First-principles data

Compound; Space group; System; Functional; Remark; Result
SrNi3B; Imma; (011) surface; r²SCAN; on (011), next to Ni and Sr; energy of H2S's fragments side by side in r2SCAN -3.04 eV
NbIr5; Cmmm; (010) surface; r²SCAN; -; work function 4.96 eV
tetragonal copper indium aluminum telluride (Cu2InAlTe4); I-4; -; DD-RSH-CAM; -; calculated band gap by DD-RSH-CAM 2.03 eV
tetragonal mercury cadmium telluride (HgCdTe2); P-4m2; -; r2SCAN+rVV10; -; "shear modulus 13 GPa; Young's modulus 37 GPa"